Simulation summary

## Ti4ZnSiN2 in P-6m2
r²SCAN results
V_zz(Zn): -9.26 ×10²¹ V/m²
EFG asymmetry parameter η at the Zn site: 0.00
magnitude of the Zn quadrupole coupling constant: 27.3 MHz
highest ν_NQR(Zn): 8.20 MHz
V_zz(Si): -7.88 ×10²¹ V/m²
EFG asymmetry parameter η at the Si site: 0.00

## C14H12ClIN2O3 in P-1
r²SCAN+rVV10 results
V_zz(I): 111 ×10²¹ V/m²
EFG asymmetry parameter η at the I site: 0.04
magnitude of the I quadrupole coupling constant: 1840 MHz
highest ν_NQR(I): 552 MHz
V_zz(Cl): 34.5 ×10²¹ V/m²
EFG asymmetry parameter η at the Cl site: 0.14

## RbNaInF5 in C2/c
r²SCAN results
V_zz(Rb): 5.62 ×10²¹ V/m²
EFG asymmetry parameter η at the Rb site: 0.61
magnitude of the Rb quadrupole coupling constant: 18.2 MHz
highest ν_NQR(Rb): 9.63 MHz
V_zz(Na): 1.04 ×10²¹ V/m²
EFG asymmetry parameter η at the Na site: 0.16

## LaYCo2O6 in Pmc21
r²SCAN+U results
V_zz(Co): -0.61 ×10²¹ V/m²
EFG asymmetry parameter η at the Co site: 0.70
magnitude of the Co quadrupole coupling constant: 6.22 MHz
highest ν_NQR(Co): 1.26 MHz

## Mg3IrSn3 in P63/mmc
r²SCAN results
V_zz(Mg): 1.94 ×10²¹ V/m²
EFG asymmetry parameter η at the Mg site: 0.63
magnitude of the Mg quadrupole coupling constant: 9.34 MHz
highest ν_NQR(Mg): 2.63 MHz
V_zz(Sn): -10.8 ×10²¹ V/m²
EFG asymmetry parameter η at the Sn site: 0.82

## CrTeI in Pmmn
r²SCAN+rVV10 results
V_zz(I): -29.3 ×10²¹ V/m²
EFG asymmetry parameter η at the I site: 0.15
magnitude of the I quadrupole coupling constant: 487 MHz
highest ν_NQR(I): 146 MHz

## CsLiNpCl6 in P-31c
r²SCAN+U results
V_zz(Cs): -5.80 ×10²¹ V/m²
EFG asymmetry parameter η at the Cs site: 0.00
magnitude of the Cs quadrupole coupling constant: 0.481 MHz
highest ν_NQR(Cs): 0.103 MHz
V_zz(Li): -0.009 ×10²¹ V/m²
EFG asymmetry parameter η at the Li site: 0.00

## Sc4CuAl in Cm
r²SCAN results
V_zz(Cu): 5.07 ×10²¹ V/m²
EFG asymmetry parameter η at the Cu site: 0.27
magnitude of the Cu quadrupole coupling constant: 27.0 MHz
highest ν_NQR(Cu): 13.6 MHz
V_zz(Al): 2.68 ×10²¹ V/m²
EFG asymmetry parameter η at the Al site: 0.71

## Y2RuCuC in P4/mmm
r²SCAN results
V_zz(Y): -16.8 ×10²¹ V/m²
EFG asymmetry parameter η at the Y site: 0.52
V_zz(Ru): -30.4 ×10²¹ V/m²
EFG asymmetry parameter η at the Ru site: 0.00
magnitude of the Ru quadrupole coupling constant: 338 MHz
highest ν_NQR(Ru): 101 MHz

## Nb2V4Ga3N3 in C2/c
r²SCAN results
V_zz(Nb): 0.62 ×10²¹ V/m²
EFG asymmetry parameter η at the Nb site: 0.91
magnitude of the Nb quadrupole coupling constant: 4.77 MHz
highest ν_NQR(Nb): 0.739 MHz

## Li3LaU2Se6 in C2/m
r²SCAN results
V_zz(La): 3.13 ×10²¹ V/m²
EFG asymmetry parameter η at the La site: 0.07
magnitude of the La quadrupole coupling constant: 15.6 MHz
highest ν_NQR(La): 3.34 MHz

## YMg2Al2 in I4/mmm
r²SCAN results
V_zz(Al): -0.63 ×10²¹ V/m²
EFG asymmetry parameter η at the Al site: 0.00
magnitude of the Al quadrupole coupling constant: 2.22 MHz
highest ν_NQR(Al): 0.665 MHz

## Rb2HgCdF6 in Fm-3m
r²SCAN results
V_zz(Rb): 0.00 ×10²¹ V/m²
V_zz(Hg): 0.00 ×10²¹ V/m²
V_zz(Cd): 0.00 ×10²¹ V/m²
V_zz(F): 9.52 ×10²¹ V/m²
EFG asymmetry parameter η at the F site: 0.00

## CaMg3Ni8 in R3m
r²SCAN results
V_zz(Ca): -0.22 ×10²¹ V/m²
EFG asymmetry parameter η at the Ca site: 0.00
magnitude of the Ca quadrupole coupling constant: 0.214 MHz
highest ν_NQR(Ca): 0.046 MHz

## VNiRuRh in Pmmm
r²SCAN results
V_zz(V): -0.99 ×10²¹ V/m²
EFG asymmetry parameter η at the V site: 0.69
magnitude of the V quadrupole coupling constant: 1.24 MHz
highest ν_NQR(V): 0.252 MHz
V_zz(Ni): 0.52 ×10²¹ V/m²
EFG asymmetry parameter η at the Ni site: 0.28

## Ba3Sn4Bi in I4/mcm
r²SCAN results
V_zz(Sn): 7.91 ×10²¹ V/m²
EFG asymmetry parameter η at the Sn site: 0.26
V_zz(Bi): 21.8 ×10²¹ V/m²
EFG asymmetry parameter η at the Bi site: 0.00
magnitude of the Bi quadrupole coupling constant: 222 MHz
highest ν_NQR(Bi): 37.0 MHz